Calculated properties

According to DFT-PBEsol, La4Pt4Bi3Sb (space group P-43m) has an isotropic aggregate V$_S$ of 1.818 km/s and a Θ$_D$ (elastic) of 203.0 K.